DFT results

ωB97X-D3(BJ) predicts that the reaction of Rh(C5H7O2)(cod) with BCl3 in the gas phase to give Rh(cod)Cl and BCl2OC(CH3)(CHC(CH3)(O)) (acac: acetylacetonate, cod: 1,5-cyclooctadiene) has an entropy of reaction at 298 K and 1 bar of 18.5 J/(mol K) and a zero-point energy correction to the reaction enthalpy of 2.9 kJ mol⁻¹.
ωB97X-D3(BJ) gives the gas-phase formation of Mo(NH2)3F3 and HF from Mo(NH2)2F4 and NH3 by protonolysis an entropy of reaction at 298 K and 1 bar of -18.1 J/(mol K) and a zero-point energy correction to the reaction enthalpy of -1.2 kJ mol⁻¹.